First-principles data

SG4 run on monoclinic SnTeS4 in C2/m, sheet, 1 layer thick finished: hole effective mass (harmonic mean over directions) = 0.486 m_e
PBEsol run on orthorhombic RbTl2F7 in Cmmm (remark: doubtful) finished: hole effective mass (harmonic mean over directions) = 3.308 m_e
PBEsol run on rhombohedral Rb3K2CuAs2 in R-3m (remark: doubtful) finished: hole effective mass (harmonic mean over directions) = 1.303 m_e
PBEsol run on monoclinic HfTi3Pd4In2Sb2 in C2 finished: hole effective mass (harmonic mean over directions) = 0.861 m_e
r2SCAN run on monoclinic ZnCdO4 in P21/c finished: hole effective mass (harmonic mean over directions) = 1.167 m_e
r2SCAN run on rhombohedral Cs3RbGd4Se8 in R-3m finished: hole effective mass (harmonic mean over directions) = 0.446 m_e, G_VRH = 22.35 GPa, Hill Young's modulus E_H = 55.87 GPa, stiffness matrix element C11 = 69.34 GPa, stiffness matrix element C12 = 19.42 GPa, stiffness matrix element C13 = 21.89 GPa
LDA run on monoclinic TeSe2 in C2/m, sheet, 3L (remark: doubtful) finished: hole effective mass (harmonic mean over directions) = 0.340 m_e
LDA run on monoclinic Na2AlScSe4 in P2/m finished: hole effective mass (harmonic mean over directions) = 0.353 m_e
r2SCAN+D3(BJ) run on rhombohedral MoSSe in R3m finished: hole effective mass (harmonic mean over directions) = 0.868 m_e
MS-PBEl run on rhombohedral Rb3Na2AuSb2 in R-3m finished: hole effective mass (harmonic mean over directions) = 0.554 m_e
r2SCAN run on monoclinic Co4P4Te3Se in Pc finished: hole effective mass (harmonic mean over directions) = 0.512 m_e, G_VRH = 99.43 GPa, Hill Young's modulus E_H = 234.8 GPa, mixing energy relative to CoPSe and CoPTe in the Pbca structure = 17.93 meV per atom, ν_VRH = 0.181, polycrystalline longitudinal sound velocity = 6.067 km/s
mBEEF run on monoclinic Sr4ZnCdO6 in C2/m (remark: doubtful) finished: hole effective mass (harmonic mean over directions) = 1.979 m_e
r2SCAN run on orthorhombic Al3GaP3Sb in Amm2 finished: hole effective mass (harmonic mean over directions) = 0.216 m_e, G_VRH = 46.50 GPa, Hill Young's modulus E_H = 116.5 GPa, ν_VRH = 0.253, H_V (empirical estimate) = 7.021 GPa, polycrystalline longitudinal sound velocity = 6.453 km/s
LDA run on trigonal RaCa2As2 in P-3m1 (remark: doubtful) finished: hole effective mass (harmonic mean over directions) = 1.009 m_e
optB88-vdW run on CsRbAu2O2 in Immm (remark: doubtful) finished: hole effective mass (harmonic mean over directions) = 4.133 m_e
rVV10 run on InGaSTe in R3m, sheet, 3 layers (remark: doubtful: the gap is so narrow that the bands may be inverted) finished: hole effective mass (harmonic mean over directions) = 1.579 m_e
vdW-DF3-opt1 run on orthorhombic Rb2PdF3Br in Amm2 (remark: doubtful) finished: hole effective mass (harmonic mean over directions) = 2.352 m_e
PBEsol run on tetragonal FrLiHgSe2 in I-4m2 finished: hole effective mass (harmonic mean over directions) = 0.297 m_e, G_VRH = 15.00 GPa, Hill Young's modulus E_H = 37.53 GPa, stiffness matrix element C11 = 54.61 GPa, stiffness matrix element C12 = 10.35 GPa
v2-sregTM run on orthorhombic Sn2GeN4 in Imma finished: hole effective mass (harmonic mean over directions) = 0.856 m_e
r2SCAN run on monoclinic TlNbOBr4 in C2, sheet, 2L finished: hole effective mass (harmonic mean over directions) = 0.547 m_e
r2SCAN+SOC run on orthorhombic Lu2TlF7 in Cmmm (remark: doubtful) finished: hole effective mass (harmonic mean over directions) = 9.218 m_e
r2SCAN run on orthorhombic Hf2ZrN4 in Cmcm (remark: doubtful: the gap is so narrow that the bands may be inverted) finished: hole effective mass (harmonic mean over directions) = 0.733 m_e
PBEsol+D3 run on rhombohedral SiSbSe3 in R-3, sheet, 2L finished: hole effective mass (harmonic mean over directions) = 0.743 m_e
rVV10 run on monoclinic Te4BiAs3Cl4 in Cm finished: hole effective mass (harmonic mean over directions) = 0.549 m_e, mixing energy relative to TeAsCl and TeBiCl in the P63mc structure = 7.351 meV per atom
r2SCAN run on orthorhombic B4AlSb2PAs2 in Imm2 finished: hole effective mass (harmonic mean over directions) = 0.223 m_e, mixing energy relative to B4AlP3As2 and B4AlSb3As2 in the Imm2 structure = 2.153 meV per atom
LDA run on SrCaPd2O6 in Amm2 finished: hole effective mass (harmonic mean over directions) = 2.067 m_e, highest Gamma-point phonon wavenumber of the calculated cell = 669.5 cm^-1, mixing energy relative to CaPdO3 and SrPdO3 in the Cmcm structure = 7.476 meV per atom
rVV10 run on monoclinic MgCd2Cl6 in C2/m finished: hole effective mass (harmonic mean over directions) = 1.696 m_e, G_VRH = 11.29 GPa, Hill Young's modulus E_H = 29.38 GPa, ν_VRH = 0.301
LDA run on MgZn3SeTe3 in Pmm2 (remark: doubtful) finished: hole effective mass (harmonic mean over directions) = 0.229 m_e
LDA run on Zn3Al3As2PS3 in Cm finished: hole effective mass (harmonic mean over directions) = 0.301 m_e
PBEsol run on monoclinic Hg3Te2S in C2 finished: hole effective mass (harmonic mean over directions) = 1.145 m_e, mixing energy relative to HgTe and HgS in the P3221 structure = 24.55 meV per atom
r2SCAN run on monoclinic YNbO4 in P2/c finished: hole effective mass (harmonic mean over directions) = 1.742 m_e
mTASK run on trigonal Hf2ZrS3Se3 in P31m, sheet, 3L finished: hole effective mass (harmonic mean over directions) = 0.260 m_e